* 1T-platinum diselenide (space group P-3m1): DFT-r2SCAN density of states within about 0.2 eV of the Fermi level 0.134 states/eV per atom